Calculated properties

aluminum nitride (AlN), S incorporated on the N sublattice, charge +1
functional: hybrid DFT (HSE06)
S-Al bond length (3 nearest Al atoms): 2.19 Å
S–Al bond-stretching force constant (3 nearest Al neighbours): 10.4 eV/Å²
interatomic distance r(S–Al) to the 4th closest Al atom: 2.25 Å
S–Al stretching force constant for the 4th nearest Al atom: 7.1 eV/Å²